Simulation summary

LiPt (Pm-3m) was studied in DFT (r2SCAN), where its density equals 13.43 g/cm³, its cohesive energy equals 4.14 eV/atom and its states at Fermi level equals 0.329 per eV per atom.